Calculated properties

| formula | symmetry | case | theory | result |
|---|---|---|---|---|
| Ti2TaVSi4 | #25 | neutral Ta antisite on the vanadium site, 32 atoms per supercell | r2SCAN | density of states N(E) averaged over approximately EF ± 0.4 eV 0.492 states/eV per atom |
| Pd4TeSe7 | #146 | - | LDA | density of states N(E) averaged over approximately EF ± 0.4 eV 0.557 states/eV per atom; E_mix (ref. PdTe2 and PdSe2, both Pa-3) 8.695 meV/atom |